Calculated properties

| compound | space group | system | theory | result |
|---|---|---|---|---|
| PbIn$_2$SnO$_6$ | R$\bar{3}$ | 6 GPa | DFT-LDA | computed band gap 1.74 eV |
| TaW$_5$Mo$_4$ | P4/mmm | +1.5% (001) biaxial strain | rSCAN | reflectance at 589 nm 58.19 %; refractive index at 589 nm 3.748; extinction coefficient at 589 nm 3.648; refractive index at 193 nm 1.137; extinction coefficient at 193 nm 3.256 |
| CdPb$_3$SSe$_3$ | Immm | Imm2 configuration, 42% heteroatomic pairs | HSE06 hybrid DFT | median energy of the optical transitions 3.330 eV |
| CH8N4O4Te | P-1 | +2% biaxial strain in the (100) plane | rVV10 | volume 9.7 Å³ per atom |
| Mn$_3$FeNi$_4$ | P4/mmm | - | DFT (PBEsol) | bulk modulus 174 GPa |
| Pd5Ag2Te | I4mm | -2.4% uniaxial strain along [001] | HSE06 hybrid DFT | density of states within about 0.2 eV of the Fermi level 0.253 states/eV per atom; energy relative to the unstrained cell 2.810 meV/atom; uniaxial stress, positive in tension -2.422 GPa |
| RhIn$_2$ | Pnma | - | BEEF-vdW | formation energy -0.29 eV per atom |
| ZrTi$_2$C$_3$ | Immm | - | r2SCAN meta-GGA | volume 11.2 Å³ per atom |